When CdAuF7 [P-1] is calculated with DFT (r2SCAN), the F2 release energy is 1.29 eV per molecule and the first-step weight loss due to F2 release is 8.6 %.
We ran DFT (r2SCAN) on ThHfTa2C4 [R-3m] (without spin polarization) and found that its formation energy is -0.70 eV per atom.